{"compound": "Ca3SF3", "space_group": "R-3", "system": "at 300 K", "method": "r²SCAN", "κL [W/(m K)]": 4.2, "lattice thermal conductivity κ_pure of isotopically pure material [W/(m K)]": 4.2, "polycrystalline lattice thermal conductivity (100 nm grain size) [W/(m K)]": 3.3, "lattice heat diffusivity [mm²/s]": 2.0, "ρc_v [MJ/(m³ K)]": 2.06, "anharmonic phonon linewidth as a percentage of phonon frequency (weighted by heat capacity)": 2.4}